Calculated properties

DFT-r2SCAN gives AlBGa4N6 (space group R3, rhombohedral) an average volume per atom of 10 Å3/atom.

rVV10 gives Nb3O10V (space group Pm, monoclinic) a heat of formation of -2.7 eV atom⁻¹.